DFT results

body-centered cubic Ba, (211) face, top layer Ba, then Ba by DFT-r2SCAN -> work function 2.31 eV [measured: Ba (bcc (A2), Im-3m): work function 2.56 eV (photoelectric)]
zircon-type ScAsO$_4$ (I4$_1$/amd), O vacancy (V$_{O}$) by DD-RSH-CAM (remark: further charges may be stable) -> transition level above valence band (+2/0) 3.55 eV, transition level below conduction band (+2/0) 4.13 eV
cubic Sc$_6$Sn$_2$C (Fm$\bar{3}$m), (111) face, top layer Sc$_3$Sn, then C by DFT-r2SCAN -> work function 3.67 eV
rhombohedral CdIn$_4$As$_4$Se (R3m), substitutional Tb on the Cd site (Tb$_{Cd}$) by DFT-HSE06 (remark: 4f levels left out) -> transition level above valence band (+1/0) 0.43 eV, transition level below conduction band (+1/0) 0.00 eV
β-Si3N4 (P63/m), Ti on Si's site next to a vacancy of N by DFT-HSE06 -> transition level above valence band (-1/-2) 3.94 eV, transition level below conduction band (-1/-2) 1.84 eV, transition level above valence band (-2/-3) 5.56 eV, transition level below conduction band (-2/-3) 0.21 eV
tetragonal ordered Ga$_{0.5}$Al$_{0.5}$N (I$\bar{4}$2d), H interstitial (H$_{i}$) by DD-RSH-CAM -> transition level above valence band (+1/-1) 3.49 eV, transition level below conduction band (+1/-1) 1.38 eV
Ca2HfSnN4 (P2/m), (31-1) surface, ending in N (out of Ca2HfSnN4) over Ca2HfSnN3 (out of Ca2HfSnN4) and Ca2HfSnN4, from the bulk band edges by DFT-HSE06 -> electron affinity 2.09 eV
tetragonal HfSiO$_4$ (I4$_1$/amd), substitutional Al on the Si site (Al$_{Si}$) by DFT-HSE06 -> net spin moment (charge +1) 2 μB, net spin moment (charge 0) 1 μB, net spin moment (charge -1) 0 μB